non-crystalline SiO2 layer over a non-crystalline InGaZnO4 underlayer, O atom (bonded to 2 Ga at 1.83 Å with an angle of 139°; 2.9 Å from the defect's centre; 3.0 Å into the amorphous InGaZnO4 from the interface) at an O vacancy with 2 N in place of 2 O beside it (charge 0; 1.0 Å into the amorphous InGaZnO4 from the interface) in a stack by HSE06 ΔSCF (remark: atoms' shifts narrowly missed their lab check; one small model of the interface; includes a wider rearrangement of the stack) => XPS binding-energy shift of O 1s from the same atom's defect-free value -0.42 eV
monoclinic ZrO2 [P21/c], Al on Zr's site next to Hf on Zr's site, charge -1, atom: O with 1 Al at 1.86 Å, 1 Zr at 2.03 Å and 1 Hf at 2.14 Å, 1.9 Å from the defect by r²SCAN ΔSCF (remark: such values missed their lab check) => O 1s core-level shift relative to the same site in the perfect crystal -0.22 eV, ΔEB(O 1s) relative to the perfect-crystal O site average -0.44 eV, initial-state O 1s binding-energy shift with respect to the corresponding site in the pristine crystal -0.45 eV, final-state contribution to the O 1s core-level shift relative to the same site in the perfect crystal 0.23 eV
(3NH2 + NH3)/GaN(0001) with one adsorbate on each top-layer Ga, O atom (in C2H3O2, which has no bond to the surface; bonded to C; accepting 2 H bonds from N; one of 2 alike) of reacted acetic acid (split into C2H3O2 (with no bond to the surface) and H (on N)), coverage 0.95 × 10¹⁴ cm⁻² by PBEsol ΔSCF on r²SCAN+rVV10 geometries (remark: not checked against measurements; the slab has an unscreened polarization field; other products may be lower) => O 1s binding energy shift relative to O bonded to C in gas-phase AcOH -3.39 eV
monoclinic-phase (001) HfO2 on top of a-SiO2, O atom (bonded to 4 Hf at 2.08 to 2.22 Å; 2.6 Å from the defect's centre; 2.4 Å into the monoclinic HfO2 from the interface) at an O vacancy (charge -2; 3.4 Å into the monoclinic HfO2 from the interface) in a stack by r²SCAN ΔSCF on HSE06 geometries (remark: atoms' shifts narrowly missed their lab check; one small model of the interface) => XPS binding-energy shift of O 1s from the same atom's defect-free value -0.53 eV
amorphous In-Ga-Zn oxide (In:Ga:Zn = 1:2:1), O atom (neighbours Zn at 1.92 Å (which has 3 O), Ga at 2.00 Å (4 O), Zn at 2.10 Å (5 O), In at 2.11 Å (4 O); 2.46 Å from the defect) at an O vacancy holding one H (charge +1; as H on metal; the missing O was bonded to 1 In, 1 Ga and 1 Zn; nearest metals Ga at 1.8 Å, Zn at 2.3 Å, In at 2.6 Å, Ga at 3.2 Å and Zn at 3.3 Å) by HSE06 ΔSCF on r²SCAN geometries (remark: not checked against measurements; a learned potential made the glass; without the cell's charged background, about 0.2 eV higher per unit of positive charge) => EB(O 1s) − ⟨EB(O 1s, defect-free film)⟩ 0.65 eV
TiN(111)/o-Hf0.5Zr0.5O2/TiN(111) capacitor, O atom (bonded to 2 Zr at 1.99 to 2.15 Å and 1 Ti at 2.09 Å; 3.0 Å from the defect's centre; 1.9 Å into the orthorhombic Hf0.5Zr0.5O2 from the electrode's outer plane that the polarization points towards) at interstitial H (1.8 Å into the orthorhombic Hf0.5Zr0.5O2 from the electrode's outer plane that the polarization points towards) in a stack by PBEsol ΔSCF on r²SCAN geometries (remark: atoms' shifts narrowly missed their lab check; one small model of the interface; the stack's own moments are left out; the shift's zero is unsure by a few tenths of an eV) => O 1s BE shift with respect to the mean pristine orthorhombic Hf0.5Zr0.5O2 line between 3 and 5.5 Å from the metal -0.87 eV, initial-state part of the O 1s shift (relative to the mean line 3 to 5.5 Å from the metal in the orthorhombic Hf0.5Zr0.5O2 without the defect) -0.29 eV, final-state (screening) part of the O 1s shift (relative to the mean line 3 to 5.5 Å from the metal in the orthorhombic Hf0.5Zr0.5O2 without the defect) -0.58 eV
alpha-SnO [P4/nmm], potassium–fluorine complex (K_Sn–F_O), charge 0, atom: O with 3 Sn at 2.13 to 2.15 Å and 1 K at 2.59 Å, 2.6 Å from the defect by r²SCAN ΔSCF (remark: such values missed their lab check) => O 1s BE shift vs. pristine crystal -0.38 eV, initial-state O 1s binding-energy shift with respect to the pristine crystal -0.53 eV, ΔEB(O 1s) due to final-state effects (vs. the pristine host) 0.15 eV
β-Si3N4(0001) with 6.0 NH2 and 6.0 NH per nm², O atom (in a molecule with no bond to the surface; bonded to C and Hf) of intact adsorbed Hf(MeCp)2Me(OMe), coverage 0.67 per nm² by r²SCAN ΔSCF on r²SCAN+rVV10 geometries (remark: not checked against measurements) => core-level O 1s binding-energy shift (relative to O bonded to C and Hf in gaseous Hf(MeCp)2Me(OMe)) -1.07 eV, initial-state part of the O 1s shift (relative to O bonded to C and Hf in gaseous Hf(MeCp)2Me(OMe)) -0.26 eV, final-state (screening) part of the O 1s shift (relative to O bonded to C and Hf in gaseous Hf(MeCp)2Me(OMe)) -0.81 eV
amorphous InGaZnO4 with a low mass density of 4.75 g cm⁻³, O atom (of those within 4 Å) whose 1s level changes most at an O vacancy (charge +2) by LAK ΔSCF on r²SCAN geometries (remark: not checked against measurements; a learned potential made the glass; without the cell's charged background, about 0.2 eV higher per unit of positive charge; some sites aren't minima in HSE06; some sites include a lasting rearrangement of the glass) => ΔEB(O 1s) relative to the O average in the defect-free film (mean of 36 sites) 0.52 eV, lowest O 1s core-level shift among 36 sites, relative to the mean O 1s binding energy of the defect-free film -0.26 eV, highest O 1s core-level shift among 36 sites, relative to the mean O 1s binding energy of the defect-free film 1.17 eV, O 1s core-level binding energy shift relative to the O average in the defect-free film, averaged over the 5 sites bonded to 2 In and 1 Ga 0.26 eV
m-HfO2, indium–indium complex (In_Hf–In_Hf), charge 0, atom: O with 1 O at 1.50 Å, 1 In at 2.16 Å and 1 Hf at 2.22 Å, 2.2 Å from the defect by r²SCAN ΔSCF (remark: such values missed their lab check) => O 1s core-level shift relative to the same site in the perfect crystal 2.35 eV, ΔEB(O 1s) relative to the perfect-crystal O site average 2.10 eV, initial-state O 1s binding-energy shift with respect to the corresponding site in the pristine crystal 2.42 eV, final-state contribution to the O 1s core-level shift relative to the same site in the perfect crystal -0.07 eV
non-crystalline ZrO2 layer over a non-crystalline SiO2 underlayer, O atom (bonded to 3 Zr at 1.96 to 2.18 Å; 3.3 Å from the defect's centre; 1.6 Å into the amorphous ZrO2 from the interface) at an O vacancy (charge +2; 2.8 Å into the amorphous ZrO2 from the interface) in a stack by r²SCAN ΔSCF on HSE06 geometries (remark: atoms' shifts narrowly missed their lab check; one small model of the interface; includes a wider rearrangement of the stack; atoms move off their sites) => O 1s core-electron binding energy shift (ΔCEBE), zeroed at the interior average of the amorphous ZrO2 film without the defect 0.56 eV
amorphous SiO2 sandwiched between Mo(110) electrodes with 1.8 additional O atoms/nm², O atom (bonded to 1 Si at 1.61 Å and 1 Ti at 1.89 Å with an angle of 99°; bonded to the added Ti; 3.3 Å into the amorphous SiO2 from the electrode's outer plane) at Ti on Si's site (2.5 Å into the amorphous SiO2 from the electrode's outer plane) in a stack by LAK ΔSCF on r²SCAN geometries (remark: atoms' shifts narrowly missed their lab check; one small model of the interface; the stack has a lower, rebuilt form; includes a wider rearrangement of the stack) => XPS binding-energy shift of O 1s from the same atom's defect-free value -1.74 eV
amorphous In-Ga-Zn oxide (In:Ga:Zn = 3:2:1), O atom (neighbours Zn at 1.90 Å (which has 4 O), In at 2.08 Å (5 O), In at 2.10 Å (6 O)), defect-free, quenched sample 6 by r²SCAN ΔSCF (remark: not checked against measurements; a learned potential made the glass) => EB(O 1s) − ⟨EB(O 1s, defect-free film)⟩ -0.89 eV
amorphous Ga-Zn oxide (Ga:Zn = 1:1), O atom (neighbours Ga at 1.86 Å (which has 3 O), Ga at 1.89 Å (4 O), Zn at 1.99 Å (4 O); H at 2.16 Å; 2.16 Å from the defect) at an O vacancy with one H 3.9 Å away (charge -1; as H on metal; the missing O was bonded to 3 Ga; the metals nearest to the vacant site are Ga at 1.3 Å, Ga at 1.5 Å, Zn at 1.8 Å, Zn at 3.2 Å and Zn at 3.3 Å) by HSE06 ΔSCF on r²SCAN geometries (remark: not checked against measurements; a learned potential made the glass; metals trap two of the electrons; without the cell's charged background, about 0.2 eV higher per unit of positive charge) => EB(O 1s) − ⟨EB(O 1s, defect-free film)⟩ -0.25 eV
non-crystalline Al2O3 layer over a non-crystalline InGa3Zn2O8 underlayer, O atom (bonded to 1 Ga at 1.82 Å, 1 Zn at 1.98 Å and 1 In at 2.08 Å; 1.6 Å from the defect's centre; 3.0 Å into the amorphous InGa3Zn2O8 from the interface) at interstitial H (charge +1; 1.6 Å into the amorphous InGa3Zn2O8 from the interface) in a stack by PBEsol ΔSCF on HSE06 geometries (remark: atoms' shifts narrowly missed their lab check; one small model of the interface) => XPS binding-energy shift of O 1s from the same atom's defect-free value 0.54 eV, O 1s binding-energy shift excluding final-state screening, vs. the same atom with no defect 0.56 eV, final-state relaxation contribution to the O 1s BE shift vs. the same atom with no defect -0.02 eV
amorphous In-Zn oxide (In:Zn = 2:1), O atom (of a hydroxyl; neighbours Zn at 1.98 Å (which has 4 O), In at 2.21 Å (3 O); H at 0.980 Å; 0.98 Å from the defect) at interstitial H (charge -1; as a hydroxyl; nearest metals Zn at 2.4 Å, In at 2.5 Å, Zn at 2.6 Å, In at 2.8 Å and In at 3.1 Å) by r²SCAN ΔSCF (remark: a learned potential made the glass; metals trap two of the electrons, and in HSE06 such forms are almost never as stable as charge +1; includes a lasting rearrangement of the glass; without the cell's charged background, about 0.2 eV higher per unit of positive charge) => EB(O 1s) − ⟨EB(O 1s, defect-free film)⟩ 0.99 eV
amorphous In-Ga-O with In:Ga = 1:2, O atom (of a hydroxyl; neighbours Ga at 1.87 Å (which has 4 O), Ga at 1.96 Å (6 O); H at 0.976 Å; 0.98 Å from the defect) at interstitial H (charge +1; as a hydroxyl; nearest metals Ga at 2.4 Å, Ga at 2.5 Å, In at 3.0 Å, Ga at 3.2 Å and Ga at 3.3 Å) by LAK ΔSCF on r²SCAN geometries (remark: a learned potential made the glass; includes a lasting rearrangement of the glass; without the cell's charged background, about 0.2 eV higher per unit of positive charge) => EB(O 1s) − ⟨EB(O 1s, defect-free film)⟩ 1.67 eV
amorphous In-Zn-O with In:Zn = 1:3, O atom (of a hydroxyl; neighbours Zn at 2.09 Å (which has 4 O), In at 2.19 Å (6 O), In at 2.34 Å (6 O); H at 0.986 Å; 0.99 Å from the defect) at interstitial H (charge +1; as a hydroxyl; nearest metals Zn at 2.4 Å, Zn at 2.4 Å, Zn at 2.6 Å, In at 2.6 Å and In at 2.9 Å) by r²SCAN ΔSCF (remark: a learned potential made the glass; without the cell's charged background, about 0.2 eV higher per unit of positive charge) => EB(O 1s) − ⟨EB(O 1s, defect-free film)⟩ 1.83 eV
hydroxylated (0001) surface of hexagonal La2O3 with 10.0 OH groups per nm², O atom (in CHO2; bonded to C; accepting an H bond from O) of reacted HCOOH (split into CHO2 (on La) and H (on O)), coverage 0.83 × 10¹⁴ cm⁻² by HSE06 ΔSCF on r²SCAN+rVV10 geometries (remark: not checked against measurements; one of several forms of this termination; the surface is metastable, as it has a lower form; other products may be lower; a little less sure, as it converged slowly) => O 1s binding energy shift relative to O bonded to C in gas-phase HCOOH -3.80 eV
amorphous In-Ga-O with In:Ga = 1:1, O atom (neighbours Ga at 1.87 Å (which has 5 O), In at 2.13 Å (6 O), In at 2.20 Å (6 O), In at 2.31 Å (6 O)), melt-quench model no. 7, without defects by LAK ΔSCF on r²SCAN geometries (remark: not checked against measurements; a learned potential made the glass) => EB(O 1s) − ⟨EB(O 1s, defect-free film)⟩ -0.13 eV
a-InGaZnO (In:Ga:Zn = 4:1:1), O atom (neighbours Ga at 1.86 Å (which has 4 O), Zn at 2.02 Å (4 O), In at 2.24 Å (5 O), In at 2.43 Å (6 O); 2.14 Å from the defect) at an O vacancy (charge +2; the missing O was bonded to 2 In and 1 Ga; nearest metals In at 2.0 Å, Ga at 2.1 Å, In at 2.7 Å, Zn at 3.1 Å and Ga at 3.1 Å) by HSE06 ΔSCF on r²SCAN geometries (remark: not checked against measurements; a learned potential made the glass; without the cell's charged background, about 0.2 eV higher per unit of positive charge) => EB(O 1s) − ⟨EB(O 1s, defect-free film)⟩ 0.69 eV
bare Cu(100), O atom (bonded to 2 H, and to Cu of the surface) of intact adsorbed H2O, coverage 0.99 per nm² by RPBE ΔSCF on r²SCAN+rVV10 geometries (remark: not checked against measurements) => O 1s BE shift from O with 2 bonded H neighbors in H2O vapor (WF of the adsorbate-free surface added) -2.24 eV
amorphous In-Zn oxide (In:Zn = 1:1), O atom (of a hydroxyl; neighbours Zn at 2.03 Å (which has 4 O), In at 2.22 Å (6 O), In at 2.41 Å (5 O); H at 0.980 Å; 0.98 Å from the defect) at interstitial H (charge +1; as a hydroxyl; nearest metals In at 2.4 Å, Zn at 2.4 Å, In at 2.7 Å, Zn at 2.7 Å and In at 2.7 Å) by HSE06 ΔSCF on r²SCAN geometries (remark: a learned potential made the glass; without the cell's charged background, about 0.2 eV higher per unit of positive charge) => EB(O 1s) − ⟨EB(O 1s, defect-free film)⟩ 1.61 eV
a-Al2O3/β-Ga2O3(-201), O atom (bonded to 3 Al at 1.76 to 2.08 Å; 4.8 Å from the defect's centre; 3.5 Å into the amorphous Al2O3 from the other interface) at an O vacancy (charge 0; 5.4 Å into the amorphous Al2O3 from the interface) in a stack by HSE06 ΔSCF (remark: atoms' shifts narrowly missed their lab check; one small model of the interface; the glass has partly ordered; includes this model's interface dipole) => O 1s core-level shift relative to the mean line in defect-free β-Ga2O3 -0.19 eV
α-cristobalite SiO2(101) with 4.9 single silanols per nm², O atom (in a molecule with no bond to the surface; bonded to C and Pd; one of 4 alike) of intact adsorbed Pd(acac)2, coverage 0.61 per nm² by r²SCAN ΔSCF on r²SCAN+rVV10 geometries (remark: not checked against measurements) => core-level O 1s binding-energy shift (relative to O bonded to C and Pd in gaseous Pd(acac)2) 0.76 eV, initial-state part of the O 1s shift (relative to O bonded to C and Pd in gaseous Pd(acac)2) 1.29 eV, final-state (screening) part of the O 1s shift (relative to O bonded to C and Pd in gaseous Pd(acac)2) -0.53 eV
beta-Ga2O3 [C2/m], platinum-on-gallium substitution (Pt_Ga), charge +1, on the Ga site with 6 O at 1.94 to 2.07 Å, atom: O with 2 Ga at 1.86 to 1.97 Å and 1 Pt at 2.01 Å, 2.0 Å from the defect by PBEsol ΔSCF on r²SCAN geometries (remark: such values missed their lab check) => O 1s core-level shift relative to the same site in the perfect crystal 0.79 eV, ΔEB(O 1s) relative to the perfect-crystal O site average 0.57 eV
amorphous In-Ga-O with In:Ga = 2:1, O atom (neighbours Ga at 2.03 Å (which has 5 O), Ga at 2.04 Å (5 O), In at 2.18 Å (5 O), In at 2.37 Å (6 O); 2.42 Å from the defect) at interstitial H (charge -1; as H on metal; nearest metals Ga at 1.7 Å, In at 2.2 Å, In at 2.8 Å, Ga at 2.9 Å and Ga at 3.1 Å) by HSE06 ΔSCF on r²SCAN geometries (remark: not checked against measurements; a learned potential made the glass; the structure isn't a minimum in HSE06; usually not the lowest form at this charge; without the cell's charged background, about 0.2 eV higher per unit of positive charge) => EB(O 1s) − ⟨EB(O 1s, defect-free film)⟩ -0.11 eV
amorphous Ga-Zn oxide (Ga:Zn = 1:2), O atom (neighbours Zn at 1.87 Å (which has 4 O), Zn at 1.88 Å (4 O), Zn at 1.93 Å (4 O); 2.84 Å from the defect) at an O vacancy with one H 3.9 Å away (charge -1; as H on metal; the missing O was bonded to 4 Zn; the metals nearest to the vacant site are Zn at 1.6 Å, Zn at 1.8 Å, Zn at 1.9 Å, Zn at 2.1 Å and Zn at 2.9 Å) by HSE06 ΔSCF on r²SCAN geometries (remark: not checked against measurements; a learned potential made the glass; it may ionize in a larger cell; metals trap two of the electrons, and in HSE06 such forms are almost never as stable as charge +1; without the cell's charged background, about 0.2 eV higher per unit of positive charge) => EB(O 1s) − ⟨EB(O 1s, defect-free film)⟩ -0.85 eV
non-crystalline Al2O3 layer over a non-crystalline In3GaZn2O8 underlayer, O atom (bonded to 1 H at 1.00 Å and 3 In at 2.23 to 2.33 Å; bonded to the added H; 5.8 Å into the amorphous In3GaZn2O8 from the interface) at an O vacancy with added 2 H (charge +4; 6.8 Å into the amorphous In3GaZn2O8 from the interface) in a stack by HSE06 ΔSCF (remark: atoms' shifts narrowly missed their lab check; one small model of the interface; includes a wider rearrangement of the stack; an unsure alignment; the passivant doesn't stay bonded at the defect; the defect has rebonded away from its first site) => XPS binding-energy shift of O 1s from the same atom's defect-free value 1.76 eV
ordered Hf0.5Zr0.5O2 [Pc], yttrium–lanthanum complex (Y_Zr–La_Hf), polar orthorhombic phase, Hf and Zr in alternate (001) planes, charge 0, atom: O with 1 Zr at 2.07 Å, 1 Hf at 2.15 Å, 1 La at 2.27 Å and 1 Y at 2.30 Å, 2.3 Å from the defect by HSE06 ΔSCF on r²SCAN geometries (remark: such values missed their lab check) => O 1s core-level shift relative to the same site in the perfect crystal -0.45 eV, ΔEB(O 1s) relative to the perfect-crystal O site average -0.22 eV
a-InGaZnO (In:Ga:Zn = 1:3:2), O atom (neighbours Ga at 1.81 Å (which has 4 O), Ga at 1.82 Å (4 O); 3.42 Å from the defect) at an O vacancy with one H 2.1 Å away (charge -1; as H on metal; the missing O was bonded to 1 In, 1 Ga and 1 Zn; the metals nearest to the vacant site are Zn at 1.5 Å, Ga at 1.6 Å, In at 2.4 Å, Ga at 3.1 Å and Zn at 3.3 Å) by LAK ΔSCF on r²SCAN geometries (remark: not checked against measurements; a learned potential made the glass; the structure isn't a minimum in HSE06; metals trap two of the electrons, and in HSE06 such forms are almost never as stable as charge +1; without the cell's charged background, about 0.2 eV higher per unit of positive charge) => EB(O 1s) − ⟨EB(O 1s, defect-free film)⟩ -0.64 eV
amorphous HfO2 and amorphous SiO2 between TiN(001) electrodes with 1.7 more O per nm², O atom (bonded to 2 Si at 1.59 to 1.66 Å with an angle of 166°; 2.2 Å from the defect's centre; 4.0 Å into the amorphous SiO2 from the electrode's outer plane) at an O vacancy (2.0 Å into the amorphous SiO2 from the electrode's outer plane) in a stack by r²SCAN ΔSCF (remark: atoms' shifts narrowly missed their lab check; one small model of the interface; the stack has a lower, rebuilt form) => XPS binding-energy shift of O 1s from the same atom's defect-free value -0.92 eV